Q: What does scalar-relativistic ωB97M-V give for an isolated pair of neutral Ar and Cd atoms (lowest electronic state found, head-on collision, by centre-of-mass energy) (remark: not checked against measurements)?
A: The distance of closest approach at 1 eV is 2.445 Å, the distance of closest approach at 3 eV is 2.076 Å, the distance of closest approach at 10 eV is 1.705 Å, the distance of closest approach at 30 eV is 1.395 Å, the distance of closest approach at 100 eV is 1.070 Å and the distance of closest approach at 300 eV is 0.817 Å.

Task: estimate the ωB97X-D3(BJ) result for gaseous Ir(SiH3)(CO)⁺ (doublet, rearranged, cation of: carbonyl(silyl)iridium).
Answer: interatomic distance d(Ir-Si) 2.183 Å and interatomic distance d(Ir-C) 1.954 Å

Q: What does LAK ΔSCF on r²SCAN geometries give for an O atom (of a hydroxyl; neighbours Ga at 1.93 Å (which has 4 O), In at 2.36 Å (6 O), Zn at 2.44 Å (5 O); H at 0.967 Å; 0.97 Å from the defect) at interstitial H (charge +1; as a hydroxyl; nearest metals Ga at 2.5 Å, Zn at 2.7 Å, In at 2.9 Å, Ga at 3.0 Å and In at 3.0 Å) in amorphous InGaZnO4 of low density (5.24 g/cm³) (remark: a learned potential made the glass; without the cell's charged background, about 0.2 eV higher per unit of positive charge)?
A: The O 1s core-level binding energy shift relative to the O average in the defect-free film is 2.18 eV.

Task: estimate the r²SCAN+rVV10 result for the band of the N-H stretch of weakly hydrogen-bonded NH bonded to three Al (one mode per cell) at the reacting site before the step N-H* + MoO2Cl2 → N-MoO2Cl* + HCl on (NH₂ + H)/AlN(101̄0) at full coverage (one NH₂ atop each surface Al, one H atop each surface N) (0.9 nm² cell) (remark: not checked against measurements).
Answer: infrared band strength per cell for out-of-plane polarisation 18 km/mol

Q: What does rev-vdW-DF2 give for CH₂CCHCCH₂ on (010)-oriented ScSi with a mixed Sc/Si terminating layer (crystal axes chosen so that c < a < b)?
A: The nearest-neighbour C_ads–Sc_surf distance is 2.44 Å, the nearest-neighbour C_ads–Si_surf distance is 1.89 Å and the longest intra-adsorbate C-C bond length is 1.53 Å.

Q: What does r²SCAN give for a suspended (110)-oriented film, 1.84 nm in thickness, of tetragonal CuAl₂ (space group I4/mcm) (17 atomic layers, both faces Al-terminated and cut 1.35 Å above the next Al layer, with 4.9 H atoms/nm² adsorbed in an ordered layer on the top face, 300 K, current along [001]) (remark: not checked against measurements)?
A: The ballistic Landauer conductance per width is 15.9 G₀/nm, the area-normalized ballistic conductance is 0.669 ×10¹⁵ S/m², the ballistic G/A as a fraction of the bulk value is 0.600, the σ/σ_bulk (same constant τ) is 0.445 and the ballistic conductance ratio G/G_clean (same crystallographic direction) is 0.815.

Q: What does r²SCAN-D4//rev-vdW-DF2 give for the sublimation 2 Al(C7H18N2)H3(s) → Al2C14H42N4(g) (C7H18N2 has SMILES CN(C)CCCN(C)C) (chain structure, space group Pbca, 8 formula units per primitive cell) (remark: the same calculation in rev-vdW-DF2 missed its lab check on differences between like compounds)?
A: The static energy of sublimation ΔE_sub, phonons and molecular vibrations excluded is 157.5 kJ/mol and the molar enthalpy of sublimation at T = 298 K, taken as the electronic sublimation energy minus 2RT is 152.6 kJ/mol.

Q: What does a collision-limit estimate on CCSD(T)//PBE0-D3(BJ) give for the gas-phase reaction Cr(CO)5(OH2) → Cr(CO)4(OH2) + CO (remark: not checked against measurements; a structure keeps a stray imaginary mode; the program warned about an electronic state)?
A: The upper-bound log10 k(p→∞) at 200 °C, with k in s⁻¹ is 3.2, the upper-bound log10 k(p→∞) at 300 °C, with k in s⁻¹ is 5.7 and the upper-bound log10 k(p→∞) at 400 °C, with k in s⁻¹ is 7.5.